1. Al6Zr5Sc (#71): r2SCAN meta-GGA Sc 3d PDOS at E_F (states/eV/Sc atom) 0.88, Zr 4d PDOS at E_F (states/eV/Zr atom) 1.07, Al 3p PDOS at E_F (states/eV/Al atom) 0.25
2. InZn2Th2 (#65): r2SCAN meta-GGA L* value 86, a* value -1, CIELAB b* 1, chroma C* 1